Computed values

At the hybrid DFT (HSE06) level, a thin (001)-oriented layer of RuLa₅Te₄ (thickness: approx. 10 Å, indexing: ordered cell) shows a calculated VBM–CBM gap of 0.0 eV.
At the r2SCAN+D3(BJ) level, a free-standing 2D crystal of V₂O₅ (P2₁/c, #14) (1L) shows an E_vac − E_VBM of 9.2 eV.
At the DFT-PBEsol level, a thin (110)-oriented layer of Ti₆C₅ (thickness ≈ 9 Å) shows a N(E) within ~0.2 eV of EF of 0.420 states/eV per atom.
At the HISS level, a (112̄0) slab of VScO₃ (R3̄, #148) (thickness t = 7.7 Å) shows a largest local spin magnetic moment μ_spin of 1.725 Bohr magnetons.
According to DFT-PBEsol, a neutral vacancy on the Hf sublattice in AlHfSr₂O₆ (Fm3̄m, #225) (40-atom cell, chemical potentials of the pure elements) has a ΔEf of 17.0 eV.
According to DFT (r2SCAN), a Hf-for-Ti substitution in RhTiAs (Pnma, #62) (1/8 substitution) has a substitution energy E_sub of -0.2 eV.
According to DFT (r2SCAN), neutral Mg on the Sc site in SnSc₂Mg (P4/mmm, #123) (32-atom cell, chemical potentials of the pure elements) has a ΔEf of 0.4 eV.
According to PET-OMat-S (machine-learned potential), P substituting for S (site 1 of 8) in Hf2ZrNbS8 (P3m1) (1 in 24) (remark: doubtful: it includes the strain energy of another functional's geometry) has a substitution energy E_sub of 2.6 eV.
At the hybrid DFT (HSE06) level, Al substituting for Zn in Sc2TiZnN (P2/m) (1 in 6) shows a N(E) within ~0.4 eV of EF of 0.359 states/eV per atom.
According to hybrid DFT (HSE06), neutral Hf on the Ti site in Al₃Ti₂Hf₂ (Cmmm, #65) (supercell size: 28 atoms) has a N(E) within ~0.4 eV of EF of 0.389 states/eV per atom.
According to DFT-PBEsol, BiCaO₃ (R3, #146) has a compression modulus of 98 GPa.
At the hybrid DFT (HSE06) level, a Ta-for-Nb substitution in RuNb₃ (Pm3̄n, #223) (1/24 substitution) shows a substitution energy E_sub of -0.1 eV.